We ran r2SCAN meta-GGA on Cd2CuGaS4 (Cm) and found that its volume is 21.9 Å³ per atom. We ran r2SCAN+rVV10 on Cu4KSb2 (R-3m) and found that its volume is 20.2 Å³ per atom.